Simulation summary

According to r2SCAN+rVV10, tetragonal (P42/nmc) ZrO2 with Sr on 6.25% of the cation sites and compensating vacancies on 3.12% of the O sites (clamped to the polar phase's (001) plane at -2% biaxial strain, in its own lowest orientation, one quasi-random Zr30Sr2O62 cell) has a mean Born charge of strontium of 2.57 e, a mean Born charge of zirconium of 5.41 e and a mean Born charge of oxygen of -2.70 e.